Ag2Ga2TeS3 [C2] by r2SCAN meta-GGA → centroid of the occupied Te 5s PDOS (E_VBM = 0) -10.88 eV, n(Te 5p) per atom summed over filled states 4.4, centroid of the occupied Te 5p PDOS (E_VBM = 0) -2.23 eV, n(S 3p) per atom summed over filled states 4.7, centroid of the occupied S 3p PDOS (E_VBM = 0) -3.24 eV
Cs3CeBi2S6 [C2/m] by r2SCAN+rVV10 → centroid of the occupied Bi 6s PDOS (E_VBM = 0) -11.09 eV, n(Bi 6p) per atom summed over filled states 2.1, n(S 3p) per atom summed over filled states 4.9, centroid of the occupied S 3p PDOS (E_VBM = 0) -3.12 eV
AgSbSCl2 [Cmcm] by r2SCAN+rVV10 → centroid of the occupied S 3p PDOS (E_VBM = 0) -3.68 eV, n(Cl 3p) per atom summed over filled states 5.5, centroid of the occupied Cl 3p PDOS (E_VBM = 0) -3.23 eV
Na3Cr2PuS6 [C2/m] by r2SCAN meta-GGA → centroid of the occupied S 3p PDOS (E_VBM = 0) -3.49 eV
SrYAuTe3 [P21/m] by r2SCAN+rVV10 → centroid of the occupied Te 5p PDOS (E_VBM = 0) -2.60 eV
KLi2AcBi2 [P-3m1] by r2SCAN+rVV10 → centroid of the occupied Bi 6s PDOS (E_VBM = 0) -9.92 eV, n(Bi 6p) per atom summed over filled states 4.3, centroid of the occupied Bi 6p PDOS (E_VBM = 0) -1.38 eV
KAgNpBr6 [P-31c] by r2SCAN+U → centroid of the occupied Np 5f PDOS (E_VBM = 0) -1.63 eV, n(Br 4p) per atom summed over filled states 5.4, centroid of the occupied Br 4p PDOS (E_VBM = 0) -1.97 eV
K2Bi8Se13 [C2/m] by r2SCAN+rVV10 → centroid of the occupied Se 4p PDOS (E_VBM = 0) -1.92 eV